Calculated properties

Compound  Symmetry  Case  Method  Remark  Result
aqueous TaO(OH)₂-OTaO(OH)₂ + OH⁻ reaction (Ta–O cleavage, Ta₂O₅ cluster model)  -  explicit solvation by 4 extra waters, 1 molar etchant, hydrolytic mechanism  r2SCAN-D4/SMD//B3LYP-D4  this method missed its lab check; the metal has fewer neighbors than in many solids, so may react far more easily than its film; the metal may hold too few waters; ωB97M-V's barriers on metals are below measured ones; forms with a further bridge, which can be much lower, were left out  Gibbs energy barrier at 25 °C (largest rise from the reactants or any minimum reached first) 56.3 kJ/mol; log10 of the Eyring rate per bond in s⁻¹ (25 °C, 1 mol/L of etchant) 2.9
(001) surface of α-PbO2-type (Pbcn) GeO2  -  adsorbate-free, lowest-γ termination found  r2SCAN+rVV10  not checked against measurements  surface energy 1.73 J/m²
amorphous In-Ga-Zn-O (In:Ga:Zn = 10:1:1)  -  O atom (bonded to 3 In; 3.04 Å from the defect) at an O vacancy (charge +2; the missing O was bonded to 4 In; nearest metals In at 2.3 Å, In at 2.5 Å, In at 2.5 Å, In at 3.1 Å and In at 3.6 Å)  LAK on r2SCAN geometries  such values missed their lab check; a learned potential made the glass  quadrupole coupling C_Q of ¹⁷O 4.25 MHz
otherwise H-saturated 3C-SiC(001)-2×1 slab  -  reaction SiH3* + H* → SiH2* + H2(g) (elimination from an adsorbed fragment; the group's H leaves with the other site's H) at the two atoms of one dimer (Si-SiH3 and Si-H), 1.52 nm² supercell  r2SCAN+rVV10  not checked against measurements  reaction energy (to the separated products, at the best site found) 1.88 eV
surface-fluorinated monoclinic HfO₂(-111) (F areal density 18.3 nm⁻²)  -  one impact of a neutral 50 eV Ar atom, incident along the normal, on a line that passes 1.88 Å from F 1.8 Å above the top and 1.18 Å from F 1.2 Å above the top, slab at 0 K, at the moment of the greatest force on the projectile  r2SCAN+rVV10 on r2SCAN geometries  not checked against measurements; one trajectory, not a mean  potential energy (relative to the slab at rest and the projectile far away) 18.39 eV
cubic In₂O₃  -  Hf substituting for In paired with F at an interstitial site, defect charge 0, In site with CN = 6, host d(In–O) = 2.13–2.23 Å  DFT (r2SCAN)  -  Bader charge of O (mean over 2 atoms 2.0 Å from the defect's centre) -1.29 e; Bader charge of O (one atom 2.1 Å from the defect's centre) -1.31 e; Bader charge of O (one atom 2.5 Å from the defect's centre) -1.32 e; Bader charge of In (mean over 2 atoms 2.9 Å from the defect's centre) 1.98 e; Bader charge of O (one atom 3.0 Å from the defect's centre) -1.32 e; Bader charge of In (one atom 3.1 Å from the defect's centre) 1.96 e
elementary step SiFN(CH₃)₂* → N(CH₃)₂* + SiF* on CoSi₂(110) with mixed Co/Si termination  -  -  rev-vdW-DF2  not checked against measurements; the surface itself rearranges  reaction energy (each species adsorbed separately) -0.59 eV
clean Ir(111)  -  C atom (in C7H9Ru; bonded to 3 C and Ru) of the adsorbed product of the step Ru(EtCp)2 → Ru(EtCp)* + EtCp*, 0.98 nm⁻² coverage  r2SCAN ΔSCF on r2SCAN+rVV10 geometries  not checked against measurements; the product may have lower forms  core-level C 1s binding-energy shift (relative to C bonded to 3 C and Ru in gaseous Ru(EtCp)2, after adding the adsorbate-free surface's work function) 0.07 eV; initial-state part of the C 1s shift (relative to C bonded to 3 C and Ru in gaseous Ru(EtCp)2, after adding the adsorbate-free surface's work function) 2.19 eV; final-state (screening) part of the C 1s shift (relative to C bonded to 3 C and Ru in gaseous Ru(EtCp)2, after adding the adsorbate-free surface's work function) -2.12 eV
bare β-Si3N4(0001)  -  reaction Ti(NMe2)4 → Ti(NMe2)3* + NMe2* (dissociative adsorption), cell area 1.50 nm²  r2SCAN+rVV10  this method missed its lab check on barriers; a lower path may exist  activation barrier (from the adsorbed state) 0.93 eV; transition-state energy (relative to the separated reactants) -5.01 eV
HCl-assisted oxidation by H₂O₂ in water of the Ge-Si bond in a Ge(SiH₃)(OH)₂-SiH₃ cluster representing SiGe  -  3 further explicit waters, etchant at 1 mol/L, its parts already together, a second alternative to the lowest path found, multistep oxidation  ωB97M-V/C-PCM//B3LYP-D4  this method missed its lab check; ωB97M-V's barriers for Ge and SiGe are far above those from measured etch rates  Gibbs energy barrier at 25 °C (largest rise from the reactants or any minimum reached first) 93.4 kJ/mol
wurtzite AlN  P6₃mc, #186  Hf substituting for Al paired with Ti substituting for Al, charge -1, spin 3/2, about C1 symmetry, nucleus: N with 4 Al at 1.87 to 1.92 Å, 3.53 Å from the atom with the most spin  DD-PBE0 on HSE06 geometries  the ground state is unsure  isotropic ¹⁴N hyperfine coupling a 4.83 MHz; axial ¹⁴N hyperfine coupling b (A∥ = a + 2b) 0.47 MHz; quadrupole coupling eQVzz/h of ¹⁴N -0.20 MHz; net spin on the atom (in its Voronoi cell) 0.042 electrons
fourth transition state in the aqueous cleavage of the Ti-O bond of Ti(OH)F2-OTi(OH)3 (a cluster model of TiO2) by H2O2 (keeping its O-O bond)  -  3 further explicit waters, etchant at 1 mol/L, a path on which the metal first binds the new group; at this point: Ti-O breaks  B3LYP-D4/C-PCM  -  Ti-O distance (bond to the leaving group) 2.872 Å; magnitude of the imaginary frequency 67 cm-1